Calculated properties

* simple cubic P: rev-vdW-DF2 energy per atom referenced to the Pa-3 structure -796.4 meV per atom
* trigonal CS$_{2}$ (P-3m1): TM (remark: doubtful: it includes the strain energy of another functional's geometry) energy per atom referenced to the Pa-3 structure 1075 meV per atom
* trigonal CTe$_{2}$ (P-3m1): rSCAN (remark: doubtful: it includes the strain energy of another functional's geometry) energy per atom referenced to the Pa-3 structure 328.8 meV per atom
* fluorite-type SiO$_{2}$ (Fm-3m): LDA (remark: doubtful: it includes the strain energy of another functional's geometry) energy per atom referenced to the Pa-3 structure 748.4 meV per atom
* body-centered cubic Ga (Im-3m): HSE06 (remark: doubtful: it includes the strain energy of another functional's geometry) energy per atom referenced to the Pa-3 structure -16.54 meV per atom